Computed values

Calculations on Nb2NiPt in P2/m (+0.75% biaxial strain in the (001) plane) with CHGNet 0.3.0 (machine-learned potential) yield an atomic volume of 15.9 Å^3/atom. Calculations on Fe5Ni6Al in Immm (+1.5% uniaxial strain along [001]) with PET-OMat-S (machine-learned potential) yield an atomic volume of 11.4 Å^3/atom.